When a 6-layer MoS2 slab with layer registry AbA BcB CaC AbA CaC AbA, anions in capitals (stacking sequence read from the bottom up, capital letters denote anions) is calculated with rev-vdW-DF2 with spin-orbit coupling (remark: not checked against measurements), the VB edge position at Γ relative to E_vac on the upper side is -5.552 eV, the proportion of the valence-band-edge state localised in layer 1 from the bottom is 0.00 %, the proportion of the valence-band-edge state localised in layer 2 from the bottom is 6 %, the proportion of the valence-band-edge state localised in layer 3 from the bottom is 23 %, the proportion of the valence-band-edge state localised in layer 4 from the bottom is 40 % and the proportion of the valence-band-edge state localised in layer 5 from the bottom is 25 %.
When a bilayer of α-In2Se3-type Al2Te3 (fourfold side up) on α-In2Se3-type Al2Te3 (fourfold side down) in AbBcA BcAaB stacking (sites lettered from the bottom, anions in capitals) is calculated with LDA (remark: not checked against measurements), the valence band edge referenced to the upper vacuum level is -4.340 eV and the conduction band edge Ec relative to the vacuum level on the upper side is -3.685 eV.
When a bilayer of PtSSe (Se-Pt-S from the bottom) on H-MoTe2 in AbA CbA stacking (atomic planes listed from the bottom, A/B/C for anions, layers strained to share one in-plane unit cell) is calculated with rev-vdW-DF2 (remark: not checked against measurements), the valence band edge referenced to the upper vacuum level is -6.037 eV and the conduction band edge Ec relative to the vacuum level on the upper side is -5.059 eV.
We ran HSE06 on r²SCAN+rVV10 geometries on an AbbA BcA HfSSe/GaSe bilayer, HfSSe on top with its Se plane facing GaSe, then Hf, then S (atomic planes listed from the bottom, A/B/C for anions, layers strained to share one in-plane unit cell) (remark: not checked against measurements) and found that its vacuum-aligned VBM (upper-side vacuum as zero, at 0.17 of the Γ-to-K path) is -6.193 eV, its proportion of the valence-band-edge state localised in layer 1 from the bottom is 85 %, its proportion of the valence-band-edge state localised in layer 2 from the bottom is 15 %, its conduction band minimum at M relative to the top vacuum level is -4.765 eV, its contribution of layer 1 from the bottom to the conduction band minimum is 0.00 % and its contribution of layer 2 from the bottom to the conduction band minimum is 100 %.
When the parallel AbC BccB stacking of a GaSe-prototype AlSe layer on a PtSe2 layer (atomic planes listed from the bottom, A/B/C for anions, layers strained to share one in-plane unit cell) is calculated with rev-vdW-DF2 (remark: not checked against measurements), the valence band edge referenced to the upper vacuum level is -5.553 eV and the conduction band edge Ec relative to the vacuum level on the upper side is -4.374 eV.
We ran LDA on a bilayer of BiTeBr (Te-Bi-Br from the bottom) on BiTeBr (Br-Bi-Te from the bottom) in AcB AcB stacking (stacking sequence read from the bottom up, capital letters denote anions) (remark: not checked against measurements) and found that its valence band edge referenced to the upper vacuum level is -6.007 eV and its conduction band edge Ec relative to the vacuum level on the upper side is -5.031 eV.
When a bilayer of GaSe-type Ga2SSe (S-Ga-Ga-Se from the bottom) on H-MoTe2 in AbA BaaB stacking (atomic planes listed from the bottom, A/B/C for anions, layers strained to share one in-plane unit cell) is calculated with rev-vdW-DF2 (remark: not checked against measurements), the valence band edge referenced to the upper vacuum level is -4.953 eV and the conduction band edge Ec relative to the vacuum level on the upper side is -3.975 eV.
We ran r²SCAN+rVV10 on a bilayer of MoSiGeN4 (N-Si-N-Mo-N-Ge-N from the bottom) on WSi2N4 in AbBcBbA CbBaBbC stacking (atomic planes listed from the bottom, A/B/C for anions, layers strained to share one in-plane unit cell) (remark: not checked against measurements) and found that its VB edge position at Γ relative to E_vac on the upper side is -5.710 eV, its proportion of the valence-band-edge state localised in layer 1 from the bottom is 97 %, its proportion of the valence-band-edge state localised in layer 2 from the bottom is 3 %, its conduction band edge at K with respect to the vacuum level above the slab is -4.264 eV, its contribution of layer 1 from the bottom to the conduction band minimum is 0.00 % and its contribution of layer 2 from the bottom to the conduction band minimum is 100 %.
We ran rev-vdW-DF2 with spin-orbit coupling on a 6-layer stack of BN in Ab Bc Ca Bc Ca Bc stacking (stacking sequence read from the bottom up, capital letters denote anions) (remark: not checked against measurements) and found that its energy of the valence band top at K measured from the vacuum level above is -5.897 eV, its proportion of the valence-band-edge state localised in layer 1 from the bottom is 100 %, its proportion of the valence-band-edge state localised in layer 2 from the bottom is 0.00 %, its proportion of the valence-band-edge state localised in layer 3 from the bottom is 0.00 %, its proportion of the valence-band-edge state localised in layer 4 from the bottom is 0.00 % and its proportion of the valence-band-edge state localised in layer 5 from the bottom is 0.00 %.
When an AbbA-BccB-CbbC-AccA-stacked 4-layer GaS (stacking sequence read from the bottom up, capital letters denote anions) is calculated with LDA (remark: not checked against measurements), the valence band edge referenced to the upper vacuum level is -5.802 eV and the conduction band edge Ec relative to the vacuum level on the upper side is -4.192 eV.
When monolayer TiOCl2 (NbOI2 type) (optimized after seeding polar displacements) is calculated with PBEsol with spin-orbit coupling (remark: not checked against measurements), the valence band maximum relative to the vacuum above, at 0.50 of the way from Γ to X is -7.593 eV and the E_CBM(Γ) − E_vac (top side) is -5.614 eV.
When an antiparallel bilayer of GaSe-type AlSe in AbbA BaaB stacking (stacking sequence read from the bottom up, capital letters denote anions) is calculated with LDA (remark: not checked against measurements), the valence band edge referenced to the upper vacuum level is -5.773 eV and the conduction band edge Ec relative to the vacuum level on the upper side is -4.268 eV.
We ran HSE06 on r²SCAN+rVV10 geometries on a CuInP2S6-type monolayer of CuSbP2Se6 (upward-pointing dipole, relaxed from a polar starting structure) (remark: not checked against measurements; another form is lower than the polar one) and found that its valence band maximum at 0.57 of the way from Γ to M relative to the upper vacuum level is -5.737 eV and its E_CBM(Γ) − E_vac (top side) is -3.756 eV.
We ran LDA on a bilayer of GaSe-type GaInTe2 (Te-Ga-In-Te from the bottom) on GaSe-type GaInTe2 (Te-In-Ga-Te from the bottom) in AbbA CbbC stacking (stacking sequence read from the bottom up, capital letters denote anions) (remark: not checked against measurements) and found that its valence band edge referenced to the upper vacuum level is -5.063 eV and its conduction band edge Ec relative to the vacuum level on the upper side is -4.384 eV.
When a bilayer of α-In2Se3-type In2S3 (fourfold side down) on α-In2Se3-type In2S3 (fourfold side up) in AcBbA BcCaB stacking (at -2% biaxial strain, sites lettered from the bottom, anions in capitals) is calculated with LDA (remark: not checked against measurements; a layer's own planes slip at some shifts, so it may keep its form only by symmetry), the valence band edge referenced to the upper vacuum level is -7.042 eV and the conduction band edge Ec relative to the vacuum level on the upper side is -6.108 eV.
We ran r²SCAN+rVV10 on a bilayer of GaSe-type Ga2SSe (Se-Ga-Ga-S from the bottom) on HfS2 in AbC AbbA stacking (sites lettered from the bottom, anions in capitals, strained to a common lattice) (remark: not checked against measurements) and found that its vacuum-aligned VBM (upper-side vacuum as zero, at 0.21 of the Γ-to-K path) is -6.301 eV, its proportion of the valence-band-edge state localised in layer 1 from the bottom is 10 %, its proportion of the valence-band-edge state localised in layer 2 from the bottom is 90 %, its conduction band minimum at M relative to the top vacuum level is -5.273 eV, its contribution of layer 1 from the bottom to the conduction band minimum is 99 % and its contribution of layer 2 from the bottom to the conduction band minimum is 1 %.
We ran rev-vdW-DF2 with spin-orbit coupling on an In2SeTe bilayer of GaSe-type layers in AbbA BaaB stacking, the lower layer Te-In-In-Se and the upper Se-In-In-Te from the bottom (stacking sequence read from the bottom up, capital letters denote anions) (remark: not checked against measurements) and found that its VB edge position at Γ relative to E_vac on the upper side is -5.187 eV, its proportion of the valence-band-edge state localised in layer 1 from the bottom is 50 %, its proportion of the valence-band-edge state localised in layer 2 from the bottom is 50 %, its E_CBM(Γ) − E_vac (top side) is -4.547 eV, its contribution of layer 1 from the bottom to the conduction band minimum is 50 % and its contribution of layer 2 from the bottom to the conduction band minimum is 50 %.
When PtSSe on ZrS2 with the S plane at the interface (S-Pt-Se upward), AbC BcA stacking (atomic planes listed from the bottom, A/B/C for anions, layers strained to share one in-plane unit cell) is calculated with rev-vdW-DF2 with spin-orbit coupling (remark: not checked against measurements), the vacuum-aligned VBM (upper-side vacuum as zero, at 0.28 of the Γ-to-K path) is -5.519 eV, the proportion of the valence-band-edge state localised in layer 1 from the bottom is 18 %, the proportion of the valence-band-edge state localised in layer 2 from the bottom is 82 %, the conduction band minimum at M relative to the top vacuum level is -4.805 eV, the contribution of layer 1 from the bottom to the conduction band minimum is 99 % and the contribution of layer 2 from the bottom to the conduction band minimum is 1 %.
We ran rev-vdW-DF2 on an AbbA BcA ZrSSe/GaSe bilayer, ZrSSe on top with its Se plane facing GaSe, then Zr, then S (atomic planes listed from the bottom, A/B/C for anions, layers strained to share one in-plane unit cell) (remark: not checked against measurements) and found that its valence band edge referenced to the upper vacuum level is -5.923 eV and its conduction band edge Ec relative to the vacuum level on the upper side is -5.308 eV.
We ran r²SCAN+rVV10 on the AbA–BcB stacking of bilayer WSSe with its Se-W-S sheets in Se-to-Se contact (layers pressed together at 4 GPa, registry given from bottom to top, anions as capital letters) (remark: not checked against measurements) and found that its VB edge position at Γ relative to E_vac on the upper side is -5.706 eV, its proportion of the valence-band-edge state localised in layer 1 from the bottom is 44 %, its proportion of the valence-band-edge state localised in layer 2 from the bottom is 56 %, its conduction band edge at K with respect to the vacuum level above the slab is -4.298 eV, its contribution of layer 1 from the bottom to the conduction band minimum is 100 % and its contribution of layer 2 from the bottom to the conduction band minimum is 0.00 %.
We ran HSE06 on r²SCAN+rVV10 geometries on a bilayer of α-In2Se3-type In2Te3 (fourfold side up) on α-In2Se3-type In2Te3 (fourfold side down) in AbBcA BaCcB stacking (sites lettered from the bottom, anions in capitals) (remark: not checked against measurements; a layer's own planes slip at some shifts, so it may keep its form only by symmetry) and found that its valence band maximum at 0.33 of the way from Γ to M relative to the upper vacuum level is -4.851 eV, its proportion of the valence-band-edge state localised in layer 1 from the bottom is 62 %, its proportion of the valence-band-edge state localised in layer 2 from the bottom is 38 %, its E_CBM(Γ) − E_vac (top side) is -3.785 eV, its contribution of layer 1 from the bottom to the conduction band minimum is 46 % and its contribution of layer 2 from the bottom to the conduction band minimum is 54 %.
When a H-phase WTe2 monolayer supported on a polar α-In2Se3-like Ga2S3 monolayer (1×1 on 1×1 cells, the polar layer strained to fit, the polar layer's dipole towards H-WTe2, which lies on its fourfold side) is calculated with r²SCAN+rVV10 (remark: not checked against measurements), the energy of the valence band top at K measured from the vacuum level above is -4.892 eV, the proportion of the valence-band-edge state localised in layer 1 from the bottom is 0.00 %, the proportion of the valence-band-edge state localised in layer 2 from the bottom is 100 %, the conduction band edge at K with respect to the vacuum level above the slab is -3.710 eV, the contribution of layer 1 from the bottom to the conduction band minimum is 0.00 % and the contribution of layer 2 from the bottom to the conduction band minimum is 100 %.
When 6-layer WSe2 stacked AbA BcB CaC BcB CaC BcB from bottom to top (stacking sequence read from the bottom up, capital letters denote anions) is calculated with rev-vdW-DF2 with spin-orbit coupling (remark: not checked against measurements), the VB edge position at Γ relative to E_vac on the upper side is -4.996 eV, the proportion of the valence-band-edge state localised in layer 1 from the bottom is 2 %, the proportion of the valence-band-edge state localised in layer 2 from the bottom is 13 %, the proportion of the valence-band-edge state localised in layer 3 from the bottom is 30 %, the proportion of the valence-band-edge state localised in layer 4 from the bottom is 30 % and the proportion of the valence-band-edge state localised in layer 5 from the bottom is 21 %.